At the DFT-HSE06 level, rhombohedral Ba3Mn2O8 (R-3m) shows a maximum absolute local magnetic moment on Mn (atomic-sphere integration) of 1.55 μ_B.

At the DFT-HSE06 level, monoclinic Ba2NdUO6 (C2/m) (remark: 4f moments left out) shows a maximum absolute local magnetic moment on U (atomic-sphere integration) of 0.88 μ_B.

In the lab, La2NiMnO6 (double perovskite) shows an ordered moment of 3 μB (ceramic, for Mn, neutron diffraction) and an ordered moment of 1.9 μB (ceramic, for Ni, neutron diffraction). According to DFT-HSE06, double perovskite La2NiMnO6 (P2_1/c) has a maximum absolute local magnetic moment on Mn (atomic-sphere integration) of 2.72 μ_B and a maximum absolute local magnetic moment on Ni (atomic-sphere integration) of 1.67 μ_B.

According to DFT-HSE06, monoclinic LiVMoO4Cl (P2_1/m) has a maximum absolute local magnetic moment on V (atomic-sphere integration) of 2.08 μ_B.

At the DFT-HSE06 level, monoclinic Li2FeGaO4 (P2/m) shows a maximum absolute local magnetic moment on Fe (atomic-sphere integration) of 4.04 μ_B and a maximum absolute local magnetic moment on O (atomic-sphere integration) of 0.21 μ_B.

At the DFT-HSE06 level, Cs2Ni3PdF12 (R-3m) shows a maximum absolute local magnetic moment on Ni (atomic-sphere integration) of 1.74 μ_B.

According to DFT-HSE06, triclinic LiCdF4 (P-1) has a maximum absolute local magnetic moment on F (atomic-sphere integration) of 0.48 μ_B.

At the DFT-HSE06 level, trigonal Cs3LiCd2F9 (P-3m1) shows a maximum absolute local magnetic moment on F (atomic-sphere integration) of 0.11 μ_B.

According to DFT-HSE06, hexagonal TaS2 (P6_3/mmc) has a maximum absolute local magnetic moment on Ta (atomic-sphere integration) of 0.38 μ_B.

At the DFT-HSE06 level, trigonal NiAu2GaO4 (P-3m1) shows a maximum absolute local magnetic moment on Ni (atomic-sphere integration) of 1.45 μ_B.

At the DFT-HSE06 level, triclinic Cu(AsF6)2 (P-1) shows a maximum absolute local magnetic moment on Cu (atomic-sphere integration) of 0.85 μ_B.

According to DFT-HSE06, tetragonal FeGa2O4 (I4_1/amd) has a maximum absolute local magnetic moment on Fe (atomic-sphere integration) of 3.35 μ_B.

According to DFT-HSE06, orthorhombic K2NiVS4 (Fddd) has a maximum absolute local magnetic moment on Ni (atomic-sphere integration) of 0.92 μ_B and a maximum absolute local magnetic moment on V (atomic-sphere integration) of 0.17 μ_B.

According to DFT-HSE06, monoclinic Rb2KRuF6 (C2/m) has a maximum absolute local magnetic moment on Ru (atomic-sphere integration) of 0.65 μ_B.

According to DFT-HSE06, monoclinic Tl3Zn2CrF9 (C2/m) has a maximum absolute local magnetic moment on Cr (atomic-sphere integration) of 3.16 μ_B.

At the DFT-HSE06 level, monoclinic UTiF7 (P2_1) shows a maximum absolute local magnetic moment on U (atomic-sphere integration) of 1.69 μ_B and a maximum absolute local magnetic moment on Ti (atomic-sphere integration) of 0.70 μ_B.

At the DFT-HSE06 level, monoclinic NiMn2I6 (C2/m) shows a maximum absolute local magnetic moment on Mn (atomic-sphere integration) of 4.61 μ_B and a maximum absolute local magnetic moment on Ni (atomic-sphere integration) of 1.56 μ_B.

At the DFT-HSE06 level, K3OsO4(OH)2 (P21/m) shows a maximum absolute local magnetic moment on Os (atomic-sphere integration) of 0.37 μ_B and a maximum absolute local magnetic moment on O (atomic-sphere integration) of 0.14 μ_B.

At the DFT-HSE06 level, La4CuTe3 (Cmmm) shows a maximum absolute local magnetic moment on Cu (atomic-sphere integration) of 0.10 μ_B.

At the DFT-HSE06 level, monoclinic ordered Rb0.5K1.5PdAs (Pm) shows a maximum absolute local magnetic moment on As (atomic-sphere integration) of 0.16 μ_B and a maximum absolute local magnetic moment on Pd (atomic-sphere integration) of 0.15 μ_B.

According to DFT-HSE06, monoclinic FeRe2O8 (C2/m) has a maximum absolute local magnetic moment on Fe (atomic-sphere integration) of 3.48 μ_B.

At the DFT-HSE06 level, triclinic V(C4O4)(OH)·3H2O (P-1) shows a maximum absolute local magnetic moment on V (atomic-sphere integration) of 1.55 μ_B.

At the DFT-HSE06 level, monoclinic Ca2NiAsO6 (P2_1/m) shows a maximum absolute local magnetic moment on Ni (atomic-sphere integration) of 1.08 μ_B and a maximum absolute local magnetic moment on O (atomic-sphere integration) of 0.16 μ_B.

At the DFT-HSE06 level, triclinic Cr2O5 (P-1) shows a maximum absolute local magnetic moment on Cr (atomic-sphere integration) of 0.79 μ_B and a maximum absolute local magnetic moment on O (atomic-sphere integration) of 0.16 μ_B.

According to DFT-HSE06, monoclinic In2CrF8 (C2/m) has a maximum absolute local magnetic moment on Cr (atomic-sphere integration) of 3.11 μ_B.

According to DFT-HSE06, triclinic Sr2Cr3O8 (P-1) has a maximum absolute local magnetic moment on Cr (atomic-sphere integration) of 1.73 μ_B.

At the DFT-HSE06 level, orthorhombic CrAmO3 (Pnma) shows a maximum absolute local magnetic moment on Am (atomic-sphere integration) of 5.45 μ_B and a maximum absolute local magnetic moment on Cr (atomic-sphere integration) of 2.41 μ_B.

At the DFT-HSE06 level, Tl3Mn2SnF9 (P-3m1) shows a maximum absolute local magnetic moment on Mn (atomic-sphere integration) of 4.23 μ_B.

At the DFT-HSE06 level, monoclinic RaCoF6 (C2/m) shows a maximum absolute local magnetic moment on Co (atomic-sphere integration) of 0.93 μ_B.

According to DFT-HSE06, monoclinic Ag2MnBr5 (Cm) has a maximum absolute local magnetic moment on Mn (atomic-sphere integration) of 4.48 μ_B, a maximum absolute local magnetic moment on Ag (atomic-sphere integration) of 0.15 μ_B and a maximum absolute local magnetic moment on Br (atomic-sphere integration) of 0.14 μ_B.

According to DFT-HSE06, monoclinic CaCoTeO5 (C2/c) has a maximum absolute local magnetic moment on Co (atomic-sphere integration) of 2.49 μ_B.

According to DFT-HSE06, BiCo4O8 (C2/m) has a maximum absolute local magnetic moment on Co (atomic-sphere integration) of 0.96 μ_B.